DFT results

A surface Co atom (bonded to H and 9 Co, and to Si of the adsorbate; 0.1 Å above the adsorbate-free surface's top heavy atom; one of 3 alike) beside the adsorbed product of the step SiH2* → SiH* + H* (earlier: SiH4 dissociates at its bond to H, then the fragment gives H to the face) on bare Co(0001) (coverage 1.19 per nm²) was studied in r2SCAN+rVV10 (remark: the product may have lower forms), where its length of the Co–H bond equals 1.67 angstrom, its d_min(Co–Co) equals 2.45 angstrom, its maximum Co–Co bond length equals 2.53 angstrom and its interatomic distance of the Co-Si bond (substrate to adsorbate) equals 2.21 angstrom.